Computed values

According to vdW-DF2, AlMe3 adsorbed on bare Ni(100) (coverage 1.04 per nm², reacted: split into AlCH3 (on Ni) and 2 × CH3 (on Ni), 2 Al-C bonds opened) (remark: the same calculation in r2SCAN+rVV10 missed its lab check; counts from the monomer, though the vapour can be largely dimers; other products may be lower) has a reactive adsorption energy from the gas (negative if exothermic) of -0.88 eV.
At the r²SCAN+rVV10 level, COS bound to hydroxylated monoclinic HfO$_2$(-111), areal OH densities: terminal 2.3/nm², bridging 2.3/nm² (coverage 0.76 per nm², reacted: CHSO2 (with OH from the surface, on Hf)) (remark: not checked against measurements; other products may be lower) shows a reactive adsorption energy from the gas (negative if exothermic) of -0.82 eV.